Calculated properties

the saddle point for the gas-phase Ga(CH3)3 + O → Ga(CH2)(CH3)2 + OH abstraction reaction (S = 1 pathway) was studied in ωB97X-D3(BJ), where its C-H distance (breaking bond) equals 1.30 Å, its C-H Mayer bond order (breaking bond) equals 0.53, its O-H distance (forming bond) equals 1.19 Å and its O-H Mayer bond order (forming bond) equals 0.46.